Relaxed structures from a DFT study of the reaction SiCl2* → SiCl* + Cl* (decomposition of an adsorbed fragment; the group's Cl moves to a surface Ge atom that is two bonds from its site) bridging the two atoms of one dimer (Ge and Ge) on otherwise clean Ge(001)-2×1

They can include metastable forms and reference structures, such as a clean host or a free molecule. Learned potentials proposed many of the starting structures, and made any amorphous part.

A slab (Cl2Ge112H32Si), relaxed in r2SCAN+rVV10 with the first 64 atoms held:
147
Lattice="16.001 0 0 0 16.001 0 0 0 25" pbc="T T F"
H 2 0.829 6
H 6 0.829 6
H 10.001 0.829 6
H 14.001 0.829 6
H 2 3.171 6
H 6 3.171 6
H 10.001 3.171 6
H 14.001 3.171 6
H 2 4.829 6
H 6 4.829 6
H 10.001 4.829 6
H 14.001 4.829 6
H 2 7.171 6
H 6 7.171 6
H 10.001 7.171 6
H 14.001 7.171 6
H 2 8.83 6
H 6 8.83 6
H 10.001 8.83 6
H 14.001 8.83 6
H 2 11.172 6
H 6 11.172 6
H 10.001 11.172 6
H 14.001 11.172 6
H 2 12.83 6
H 6 12.83 6
H 10.001 12.83 6
H 14.001 12.83 6
H 2 15.172 6
H 6 15.172 6
H 10.001 15.172 6
H 14.001 15.172 6
Ge 2 2 7
Ge 6 2 7
Ge 10.001 2 7
Ge 14.001 2 7
Ge 2 6 7
Ge 6 6 7
Ge 10.001 6 7
Ge 14.001 6 7
Ge 2 10.001 7
Ge 6 10.001 7
Ge 10.001 10.001 7
Ge 14.001 10.001 7
Ge 2 14.001 7
Ge 6 14.001 7
Ge 10.001 14.001 7
Ge 14.001 14.001 7
Ge 0 2 8.414
Ge 4 2 8.414
Ge 8.001 2 8.414
Ge 12.001 2 8.414
Ge 0 6 8.414
Ge 4 6 8.414
Ge 8.001 6 8.414
Ge 12.001 6 8.414
Ge 0 10.001 8.414
Ge 4 10.001 8.414
Ge 8.001 10.001 8.414
Ge 12.001 10.001 8.414
Ge 0 14.001 8.414
Ge 4 14.001 8.414
Ge 8.001 14.001 8.414
Ge 12.001 14.001 8.414
Ge 7.939 -0.001 9.829
Ge 12.015 0.003 9.825
Ge 4.052 3.996 9.815
Ge 7.986 4.008 9.833
Ge 12.052 4.006 9.836
Ge 15.987 3.997 9.819
Ge 4.011 7.999 9.821
Ge 7.951 8 9.824
Ge 12.026 7.996 9.818
Ge 15.944 7.999 9.821
Ge 4.057 12.004 9.818
Ge 7.986 12.003 9.826
Ge 12.058 12 9.827
Ge 15.99 12.003 9.823
Ge 4.017 15.999 9.829
Ge 15.938 15.998 9.824
Ge 9.975 -0.002 11.147
Ge 2.027 3.996 11.144
Ge 1.971 8.002 11.147
Ge 9.991 8.022 11.14
Ge 2.033 12.002 11.146
Ge 1.967 15.995 11.145
Ge 10.022 4.013 11.185
Ge 10.026 12.039 11.153
Ge 6.016 3.972 11.315
Ge 14.031 3.98 11.322
Ge 5.975 8.001 11.314
Ge 13.978 8 11.325
Ge 6.019 12.017 11.316
Ge 14.033 12.006 11.32
Ge 5.973 15.984 11.339
Ge 13.971 15.983 11.327
Ge 1.998 1.996 12.532
Ge 9.989 2.001 12.546
Ge 1.998 5.998 12.528
Ge 2 10.002 12.538
Ge 10.019 10.012 12.505
Ge 1.999 13.999 12.543
Ge 10.009 6.064 12.576
Ge 9.974 14.024 12.561
Ge 5.945 5.981 12.743
Ge 5.995 1.986 12.798
Ge 14.005 1.98 12.785
Ge 14.029 5.981 12.766
Ge 5.971 10.009 12.754
Ge 14.002 10.007 12.77
Ge 6.019 13.993 12.815
Ge 13.978 13.992 12.802
Ge 8.089 10.071 14.011
Ge 0.085 1.855 14.13
Ge 11.91 2.041 14.111
Ge 3.905 2.117 14.128
Ge 3.897 5.861 14.132
Ge 11.954 5.85 14.112
Ge 8.019 5.952 14.08
Ge 0.094 6.119 14.124
Ge 0.079 9.872 14.121
Ge 3.914 10.137 14.136
Ge 11.905 10.17 14.075
Ge 3.92 13.86 14.134
Ge 0.075 14.12 14.126
Ge 8.113 14.069 14.144
Ge 8.073 1.795 14.153
Ge 11.897 13.819 14.155
Ge 9.029 3.892 14.932
Ge 0.985 3.985 14.913
Ge 3.015 8.004 14.909
Ge 0.984 11.996 14.916
Ge 10.979 15.935 14.925
Ge 3.01 15.984 14.917
Ge 11.45 8.018 15.123
Ge 8.61 8.028 15.228
Ge 8.869 12.021 15.296
Ge 3.375 3.987 15.747
Ge 11.418 3.956 15.667
Ge 0.619 7.998 15.734
Ge 0.618 15.986 15.743
Ge 11.401 11.948 15.789
Ge 3.377 12 15.76
Ge 8.596 15.938 15.765
Si 10.068 8.026 17.073
Cl 7.835 11.914 17.244
Cl 10.061 6.1 17.898
